missing gallium atom with added H near the interface of amorphous Al2O3 on amorphous InGaZnO4, distance from interface 1 into the amorphous InGaZnO4: 2.2 Å by HSE06 (remark: one site in one model; the passivant doesn't stay bonded at the defect; includes a wider rearrangement of the stack; an unsure charge correction; its depth differs with its charge; this method missed its lab check) -> transition level above valence band of amorphous InGaZnO4 (+4/+2) 1.09 eV
O-vacancy defect near the interface of an amorphous SiO2 film on amorphous InGaZnO4, distance from interface 2 into the amorphous InGaZnO4: 3.1 Å by TASK (remark: one site in one model; a metastable level in HSE06; the glass itself may hold the carrier; the same calculation in HSE06 missed its lab check) -> transition level above valence band of amorphous InGaZnO4 (+1/0) 1.55 eV